First-principles data

- atomic B adsorbed on Mo(110) precovered with 8.0 O per nm², 1.12 nm² cell: r2SCAN+rVV10//rev-vdW-DF2 (remark: the same calculation in rev-vdW-DF2 missed its lab check on clean surfaces) E<sub>form</sub> using BH<sub>3</sub> gas and H<sub>2</sub> gas as references -0.75 eV, change in E<sub>ads</sub> with respect to the pristine surface (positive = less strongly bound) 0.32 eV
- CH<sub>2</sub>C(C)CH adsorbed on the Ru(0001) surface precovered with 3.9 × 10^14 CN/cm², 1.02 nm² cell: r2SCAN+rVV10//rev-vdW-DF2 (remark: the same calculation in rev-vdW-DF2 missed its lab check on clean surfaces) E<sub>form</sub> using CH<sub>4</sub> gas and H<sub>2</sub> gas as references 4.98 eV, change in E<sub>ads</sub> with respect to the pristine surface (positive = less strongly bound) 0.68 eV
- interstitial F in amorphous InGaZnO4 of low density (4.75 g/cm³), at a site where it rests at charge -1 as a fluoride ion, with F bonded to In at 2.26 Å, In at 2.28 Å, Fermi level at the conduction band minimum, against ½F2: DFT (r2SCAN) (remark: a learned potential made the glass; not checked against measurements; one site in one model) ΔE<sub>f</sub> (charge -1) -3.53 eV
- CH<sub>3</sub>CH<sub>2</sub>O adsorbed on Rh(111) with an Cl precoverage of 6.0 nm⁻², 1.01 nm² cell: RPBE//rev-vdW-DF2 (remark: the same calculation in rev-vdW-DF2 missed its lab check on clean surfaces) ΔE<sub>f</sub> (vs. CH<sub>4</sub>(g), H<sub>2</sub>O(g), H<sub>2</sub>(g)) 2.82 eV, change in E<sub>ads</sub> with respect to the pristine surface (positive = less strongly bound) 0.49 eV
- F on O's site in amorphous In-Ga-Zn oxide (In:Ga:Zn = 4:2:3), at an O site originally bonded to Ga at 1.89 Å, Ga at 1.92 Å, In at 2.29 Å, In at 2.30 Å, Fermi level at the conduction band minimum, against ½F2 and ½O2: DFT (r2SCAN) (remark: a learned potential made the glass; not checked against measurements; one site in one model; in a larger cell the conduction band may take its electrons) ΔE<sub>f</sub> (charge -1) 1.41 eV
- W (Im-3m), interstitial W, W-W dumbbell on W's site, oriented about ⟨1-22⟩: RPBE (remark: not checked against measurements) defect formation energy, ΔE<sub>f</sub> 9.97 eV
- SiH<sub>3</sub>* on Ir(111) at an acac precoverage of 1.9 nm⁻², 1.61 nm² cell, acac: acetylacetonate: optB88-vdW//rev-vdW-DF2 (remark: the same calculation in rev-vdW-DF2 missed its lab check on clean surfaces; a bond is so stretched that an adsorbate may be little more than its pieces) E<sub>form</sub> using SiH<sub>4</sub> gas and H<sub>2</sub> gas as references -1.88 eV
- O interstitial in 4:1:1 (In:Ga:Zn) amorphous In-Ga-Zn oxide, at a site where it rests at charge 0 as a peroxide ion, with O bonded to Zn at 2.04 Å, In at 2.20 Å, In at 2.46 Å, and O bonded to In at 2.10 Å, In at 2.35 Å, Fermi level at the conduction band minimum, against ½O2: DFT (r2SCAN) (remark: a learned potential made the glass; not checked against measurements, and a related check on crystals missed; one site in one model) ΔE<sub>f</sub> (charge 0) 0.82 eV, ΔE<sub>f</sub> (charge -2) -0.35 eV